{"compound": "HfW3N2", "space_group": "P4mm", "system": "neutral missing N atom (v_N) (next to 4 Hf and 2 W), 24-atom cell, from the pure elements", "method": "DFT (PBEsol)", "defect formation energy [eV]": 3.36}
{"compound": "Sc2HfS4", "space_group": "Cmmm", "system": "neutral missing Sc atom (v_Sc), 28-atom cell, from the pure elements", "method": "r2SCAN+SOC", "remark": "doubtful: it includes the strain energy of another functional's geometry", "defect formation energy [eV]": 2.23}
{"compound": "ScGeNbO6", "space_group": "P42nm", "system": "neutral Ge antisite on the Nb site (Ge_Nb), 36-atom cell, from the pure elements", "method": "DFT (PBEsol)", "remark": "doubtful", "defect formation energy [eV]": 5.52}
{"compound": "InGaAsSb", "space_group": "Pmm2", "system": "neutral In antisite on the Ga site (In_Ga) (site 3 of 3), 24-atom cell, from the pure elements", "method": "PET-OMAD-S (machine-learned potential)", "defect formation energy [eV]": 0.14}
{"compound": "Ba6SSe3Te2", "space_group": "C2/m", "system": "neutral Ba vacancy (next to 2 S, 3 Se and 1 Te), 36-atom cell, from the pure elements", "method": "HSE06 hybrid DFT", "remark": "doubtful: it includes the strain energy of another functional's geometry", "defect formation energy [eV]": 7.37}
{"compound": "In3Sn", "space_group": "P4/mmm", "system": "neutral missing In atom (v_In) (site 1 of 2), 32-atom cell, In-rich", "method": "HSE06 hybrid DFT", "remark": "doubtful: it includes the strain energy of another functional's geometry", "defect formation energy [eV]": 0.36}
{"compound": "ZnIn2", "space_group": "Fm-3m", "system": "neutral O interstitial (O_i), 24-atom cell, Zn-rich", "method": "DFT (PBEsol)", "defect formation energy [eV]": -1.38}
{"compound": "SrPt3P", "space_group": "C2/m", "system": "neutral interstitial Pt (Pt_i), 30-atom cell, from the pure elements", "method": "HSE06 hybrid DFT", "remark": "doubtful: it includes the strain energy of another functional's geometry", "defect formation energy [eV]": 0.79}
{"compound": "Ba4SrSn3O12", "space_group": "Im-3m", "system": "neutral missing Sn atom (v_Sn), 40-atom cell, from the pure elements", "method": "vdW-DF-C09", "remark": "doubtful: it includes the strain energy of another functional's geometry", "defect formation energy [eV]": 11.29}
{"compound": "Pt7ZnSi2", "space_group": "I4/mmm", "system": "neutral Zn antisite on the Pt site (Zn_Pt) (4-fold site), 30-atom cell, from the pure elements", "method": "HSE06 hybrid DFT", "remark": "doubtful: it includes the strain energy of another functional's geometry", "defect formation energy [eV]": 1.38}
{"compound": "Zr7CrN8", "space_group": "R-3m", "system": "neutral Cr antisite on the Zr site (Cr_Zr) (site 1 of 4), 48-atom cell, from the pure elements", "method": "r2SCAN meta-GGA", "defect formation energy [eV]": 2.89}
{"compound": "CeCr2CSi2", "space_group": "P4/mmm", "system": "neutral C antisite on the Si site (C_Si), 24-atom cell, from the pure elements", "method": "MACE-MPA-0 (machine-learned potential)", "defect formation energy [eV]": 2.21}
{"compound": "Ti2CoCu3Al2", "space_group": "Pm", "system": "neutral Co antisite on the Cu site (Co_Cu) (next to 3 Al, 2 Co, 2 Cu and 2 Ti), 32-atom cell, from the pure elements", "method": "HSE06 hybrid DFT", "remark": "doubtful: it includes the strain energy of another functional's geometry", "defect formation energy [eV]": 0.40}
{"compound": "Sr2ZnNSb", "space_group": "P21/m", "system": "neutral Sr-on-Zn antisite, 30-atom cell, from the pure elements", "method": "HSE06 hybrid DFT", "remark": "doubtful: it includes the strain energy of another functional's geometry", "defect formation energy [eV]": 1.56}
{"compound": "HfAuAl", "space_group": "P-6m2", "system": "neutral Hf vacancy, 36-atom cell, from the pure elements", "method": "HSE06 hybrid DFT", "remark": "doubtful: it includes the strain energy of another functional's geometry", "defect formation energy [eV]": 2.85}
{"compound": "TiCu9In2", "space_group": "C2/m", "system": "neutral Cu antisite on the In site (Cu_In), 36-atom cell, from the pure elements", "method": "DFT (PBEsol)", "defect formation energy [eV]": 0.57}
{"compound": "tantalum dioxide fluoride (TaO2F)", "space_group": "Imma", "system": "neutral missing Ta atom (v_Ta), 32-atom cell, from the pure elements", "method": "SCAN", "remark": "doubtful: it includes the strain energy of another functional's geometry", "defect formation energy [eV]": 17.18}
{"compound": "BeLa3CrS7", "space_group": "P63", "system": "neutral S vacancy (site 2 of 3), 24-atom cell, from the pure elements", "method": "r2SCAN+rVV10", "remark": "not the ground state", "defect formation energy [eV]": 3.43}
{"compound": "ScInO3", "space_group": "R3", "system": "neutral missing In atom (v_In) (site 2 of 2), 40-atom cell, from the pure elements", "method": "HSE06 hybrid DFT", "defect formation energy [eV]": 7.95}
{"compound": "Ta15Ru", "space_group": "Pm-3m", "system": "neutral missing Ta atom (v_Ta) (site 2 of 4), 32-atom cell, Ru-rich", "method": "DFT (PBEsol)", "defect formation energy [eV]": 2.33}
{"compound": "TiRuIrSn", "space_group": "I-4m2", "system": "neutral Ru antisite on the Sn site (Ru_Sn), 32-atom cell, from the pure elements", "method": "r2SCAN+SOC", "defect formation energy [eV]": 1.19}
{"compound": "ordered RuGe0.125Si0.875", "space_group": "P4/mmm", "system": "neutral Ge antisite on the Si site (Ge_Si) (site 1 of 5), 32-atom cell, from the pure elements", "method": "r2SCAN meta-GGA", "defect formation energy [eV]": 1.01}
{"compound": "ordered AlAs0.25Sb0.75", "space_group": "I-42m", "system": "neutral missing Al atom (v_Al) (site 2 of 2), 32-atom cell, from the pure elements", "method": "HSE06 hybrid DFT", "remark": "doubtful: it includes the strain energy of another functional's geometry", "defect formation energy [eV]": 3.57}
{"compound": "HfFe2Ge", "space_group": "Fm-3m", "system": "neutral missing Fe atom (v_Fe), 32-atom cell, from the pure elements", "method": "PET-OMat-S (machine-learned potential)", "defect formation energy [eV]": 0.35}